DFT results

At the WC level, SnAlAgSc (Pmmm) (remark: doubtful: it includes the strain energy of another functional's geometry) shows a formation energy from the elements of -0.4 eV per atom.
At the DFT-PBEsol level, Ga2In2SbAs3 (C2) shows a bulk modulus K of 57 GPa.
According to DFT-PBEsol, Ge3Si11 (R3m) has an elastic tensor component C13 of 40.24 GPa, an elastic tensor component C33 of 184.0 GPa, an elastic tensor component C44 of 53.94 GPa, a Hill-averaged Poisson ratio of 0.225, an estimated Vickers hardness (empirical correlation) of 9.017 GPa and an aggregate compressional wave velocity V_P of 7.435 km s⁻¹.
According to WC, Ti2MnRu (Fm-3m) has a net spin moment of 0.1 μB per atom.
According to r2SCAN+D3(BJ)-ATM, Cu2CdSiS2Te2 (C2) (-1% uniaxial strain along [001]) has a mean atomic volume of 23 A^3/atom.
At the DFT-PBEsol level, ScNbSe4 (P2/c) shows a mean atomic volume of 23 A^3/atom.
According to DFT-HSE06, AlGaHgTe4 (I-4) has a calculated band gap of 1.9 eV.
According to DFT (LDA), Al3BN4 (P-43m) ((110) biaxial strain, ε_∥ = +1%, ε_⊥ = 0) has an average ε_∞ of 4.828 and a zero-frequency electronic refractive index (directional average) of 2.197.
According to DFT-r2SCAN, Cs3RbSe2 (P-4m2) has a static relative permittivity of 6.
According to DFT-HSE06, InCo2B2 (Cmmm) has a bulk modulus K of 203 GPa.
According to DFT-PBEsol, Al3Rh2Mn (P4/mmm) has an elastic tensor component C13 of 132.6 GPa, an elastic tensor component C33 of 241.9 GPa, an elastic tensor component C44 of 128.3 GPa, a maximum local spin moment of 1.733 μB, a Hill-averaged Poisson ratio of 0.268 and an aggregate compressional wave velocity V_P of 6.612 km s⁻¹.
According to SevenNet-0 (machine-learned potential), Tl3H2F (I4/mmm) has a mean atomic volume of 24 A^3/atom.
At the GFN1-xTB (tight binding) level, B4NP3 (P3m1) shows a mean atomic volume of 10 A^3/atom.
According to MACE-MPA-0 (machine-learned potential), NiNbTa (Cmmm) has a θ_D from the mean sound velocity of 246.3 K.
According to PET-OMat-S (machine-learned potential), Nb2ReZn (P4/mmm) has a bulk modulus K of 179 GPa.
At the SCAN level, Co2TiSi (Fm-3m) shows a net spin moment of 0.5 μB per atom. Experiment gives it a saturation moment per atom of 0.49 μB (L2_1).